Mn2VGe(100) [No. 225], terminated by 2 Mn over VGe by r2SCAN meta-GGA => workfunction 3.48 eV